{"formula": "LuGaAl2O6", "sg": "R3", "xc": "revPBE", "hole conductivity effective mass (directional harmonic mean) [m₀]": 3.362}
{"formula": "sodium bismuth disulfide (NaBiS2)", "sg": "Cccm", "xc": "DFT-PBEsol", "remark": "doubtful", "hole conductivity effective mass (directional harmonic mean) [m₀]": 0.230}
{"formula": "In2GaAlO6", "sg": "P-6m2", "xc": "rSCAN", "hole conductivity effective mass (directional harmonic mean) [m₀]": 1.892}
{"formula": "TiSiC2", "sg": "R3m", "case": "-1% biaxial strain in the (0001) plane", "xc": "WC", "hole conductivity effective mass (directional harmonic mean) [m₀]": 1.376}
{"formula": "Mg3SeTe2", "sg": "P3m1", "xc": "DFT-r2SCAN", "hole conductivity effective mass (directional harmonic mean) [m₀]": 0.508, "arithmetic mean of the Voigt and Reuss shear moduli [GPa]": 14.70, "Hill Young's modulus EH [GPa]": 39.33, "elastic constant C11 [GPa]": 64.01, "elastic constant C12 [GPa]": 29.98}
{"formula": "CaBrCl", "sg": "P2/m", "case": "-2.4% biaxial strain in the (001) plane", "xc": "DFT-PBEsol", "hole conductivity effective mass (directional harmonic mean) [m₀]": 1.414, "strain energy Es [meV/atom]": 1.579, "direction-averaged in-plane stress σip (positive for tension) [GPa]": -0.508}
{"formula": "GeSi3O8", "sg": "Pmmm", "case": "uniaxial strain ∥ [001]: -1%", "xc": "SCAN", "hole conductivity effective mass (directional harmonic mean) [m₀]": 1.264}
{"formula": "beta-lithium metagallate", "case": "biaxially strained by -0.5% in the (010) plane", "xc": "DFT-PBE", "hole conductivity effective mass (directional harmonic mean) [m₀]": 1.148, "strain energy Es [meV/atom]": 0.363, "direction-averaged in-plane stress σip (positive for tension) [GPa]": -0.793}
{"formula": "Pb4S2SeTe", "sg": "Pm", "case": "biaxially strained by +0.75% in the (100) plane", "xc": "LDA (VWN)", "remark": "doubtful: the gap is so narrow that the bands may be inverted", "hole conductivity effective mass (directional harmonic mean) [m₀]": 0.256}
{"formula": "Cd2ZnSe3", "sg": "I-4m2", "xc": "DFT-r2SCAN", "hole conductivity effective mass (directional harmonic mean) [m₀]": 0.247}
{"formula": "silver(I) nitrite (AgNO2)", "sg": "Imm2", "xc": "r2SCAN+D4", "hole conductivity effective mass (directional harmonic mean) [m₀]": 1.623}
{"formula": "Al2SeS", "sg": "P-6m2", "xc": "PBE+D3(BJ)", "hole conductivity effective mass (directional harmonic mean) [m₀]": 0.513, "arithmetic mean of the Voigt and Reuss shear moduli [GPa]": 19.74, "Hill Young's modulus EH [GPa]": 49.18, "elastic constant C11 [GPa]": 101.8, "elastic constant C12 [GPa]": 27.51}
{"formula": "CsSi", "sg": "I41/acd", "case": "+0.75% biaxial strain in the (100) plane", "xc": "DFT-PBEsol", "hole conductivity effective mass (directional harmonic mean) [m₀]": 1.193, "strain energy Es [meV/atom]": 0.317, "direction-averaged in-plane stress σip (positive for tension) [GPa]": 0.206}
{"formula": "zincblende zinc monosulfide", "sg": "F-43m", "case": "+2.4% (001) biaxial strain, out-of-plane dimension fixed", "experimental value": "unstrained ZnS (zincblende, F-43m): hole mass = 0.59 m_e (300 K)", "xc": "DFT (LDA)", "hole conductivity effective mass (directional harmonic mean) [m₀]": 0.337, "strain energy Es [meV/atom]": 12.01, "direction-averaged in-plane stress σip (positive for tension) [GPa]": 4.075}
{"formula": "Pb2HfTiO6", "sg": "I4mm", "xc": "rev-vdW-DF2", "hole conductivity effective mass (directional harmonic mean) [m₀]": 0.484}
{"formula": "Ba3ZrTi2O9", "sg": "Cmm2", "xc": "DFT-r2SCAN", "remark": "doubtful", "hole conductivity effective mass (directional harmonic mean) [m₀]": 1.343}